DFT results

formula, case, theory, remark, reaction energy (from the separated reactants to the separated products) [eV], "reaction energy (from the separated reactants to the separated products, with the surface annealed) [eV]"
"amorphous HfO2 with 6.7 OH per nm², carrying the product of O-H* + Ru(EtCp)(dmpd) → O-Ru(EtCp)* + Hdmpd", "reaction Ru(EtCp)* + H2 → RuH* + EtCpH, 1.19 nm² cell", ωB97M-V//r2SCAN+rVV10, not checked against measurements; one patch of a glass that a learned potential made; the reference surface relaxed to a lower form, 3.04, 2.54